Calculated properties

La₂N₁₁Si₆Y [#100]; DFT (r2SCAN); heat of formation: -1.53 eV per atom
AcGaN₂ [#152]; DFT (r2SCAN); heat of formation: -1.01 eV per atom
Zr2Se3S3 [Pm]; r²SCAN+rVV10; heat of formation: -1.31 eV per atom
Rh2Si [P-6], no spin; DFT (r2SCAN); heat of formation: -0.67 eV per atom
Be₃MgTe₈Zn₄ [#81]; DFT (r2SCAN); heat of formation: -0.57 eV per atom
CsIn₃Te₄ [#15]; r²SCAN+rVV10; heat of formation: -0.61 eV per atom
BHf₃Si₃W₂ [#193]; DFT (r2SCAN); heat of formation: -0.68 eV per atom
Ga₂OSe₂ [#36]; r²SCAN+rVV10; heat of formation: -1.02 eV per atom
CaCu₄Si₃ [#123]; DFT (r2SCAN); heat of formation: -0.25 eV per atom
Be2B2O5 [Cmc21]; DFT (r2SCAN); heat of formation: -2.69 eV per atom
Al₆O₁₂W [#148]; DFT (r2SCAN); heat of formation: -2.81 eV per atom
TbReCo [P3m1]; DFT (r2SCAN); heat of formation: -0.12 eV per atom